Calculated properties

According to BEEF-vdW, ScPdAg [Cmcm] has a formation energy of -0.57 eV/atom.
At the r2SCAN level, sulvanite-type copper niobium sulfide shows a formation energy of -0.74 eV/atom.
At the r2SCAN level, GaLa2Pt [#123] shows a formation energy of -0.87 eV/atom.
According to vdW-DF3-opt1, Hf2S2Se4Ta [#156] has a formation energy of -1.27 eV/atom.
According to HSE06, Al2RhRu2Ti [#65] has a formation energy of -1.10 eV/atom.
At the PBEsol level, AsBiMo [#36] shows a formation energy of 0.18 eV/atom.
At the rev-vdW-DF2 level, Y3In2Al [P4/mmm] (remark: doubtful: it includes the strain energy of another functional's geometry) shows a formation energy of -0.51 eV/atom.
According to PBEsol, Ag3LaZn2 [#191] has a formation energy of -0.23 eV/atom.
At the LDA level, Al2As6BGa3 [#156] shows a formation energy of -0.20 eV/atom.
At the AM05 level, AlBaCaPt [#160] shows a formation energy of -0.55 eV/atom.
According to r2SCAN, AlIn3O6 [R3] has a formation energy of -2.15 eV/atom.
According to SCAN+rVV10, chalcopyrite copper indium ditelluride (remark: doubtful: it includes the strain energy of another functional's geometry) has a formation energy of -0.28 eV/atom. Measurements on it find a formation enthalpy of -107.1 kJ/mol.
At the HSE06 level, CdZn3Se3Te [R3m] shows a formation energy of -0.76 eV/atom.
At the r2SCAN level, SnPbSi2 [R3m] shows a formation energy of 0.30 eV/atom.
At the HSE06 level, BaLaN4 [#5] (remark: doubtful: it includes the strain energy of another functional's geometry) shows a formation energy of -0.57 eV/atom.
At the LDA level, BaCuSi2 [#166] shows a formation energy of -0.34 eV/atom.
At the HSE06 level, ClKO2 [#15] shows a formation energy of -0.66 eV/atom.
At the r2SCAN level, TiRu3 [Pm-3m] shows a formation energy of -0.21 eV/atom.
At the PBEsol level, Ti2MoSi [P42/mmc] shows a formation energy of -0.49 eV/atom.
According to PBEsol, In2S3SnTe2 [#1] has a formation energy of -0.27 eV/atom.
At the LAK level, Al3BN2P2 [#115] shows a formation energy of -0.86 eV/atom.
At the SG4 level, Ca4PdZn [#123] shows a formation energy of -0.26 eV/atom.
According to SevenNet-l3i5 (machine-learned potential), HfPt4 [I4/m] has a formation energy of -0.90 eV/atom.
At the r2SCAN level, MnPd5P [P4/mmm] shows a formation energy of -0.54 eV/atom.
According to PET-OMat-S (machine-learned potential), ordered Mg0.6Zn0.4S [#160] has a formation energy of -1.17 eV/atom.
At the AM05 level, In3Y2Zn [#8] (remark: doubtful: it includes the strain energy of another functional's geometry) shows a formation energy of -0.48 eV/atom.
At the r2SCAN+rVV10 level, Br3LiSn [#11] shows a formation energy of -1.34 eV/atom.
According to r2SCAN, AgCoTi [#107] has a formation energy of 0.01 eV/atom.
At the r2SCAN level, Ag3BaSi [#107] shows a formation energy of -0.22 eV/atom.
At the TM level, Al2PdPt [#225] shows a formation energy of -0.89 eV/atom.
According to PET-OMat-S+D3(BJ) (machine-learned potential), Li2AcBSe3S [Cm] has a formation energy of -1.24 eV/atom.
At the optB88-vdW level, CuIrSrZn [#160] shows a formation energy of -0.24 eV/atom.